PET-OMat-S (machine-learned potential) run on perovskite KZnF3 [Pm-3m], -1% uniaxial strain along [001] finished: strain energy = 0.438 meV/atom, longitudinal stress in uniaxial tension (+) or compression (−) = -0.986 GPa
GFN1-xTB (tight binding) run on rhombohedral RuCoNi2Si8 [R-3m] finished: average volume per atom = 15 Å³ per atom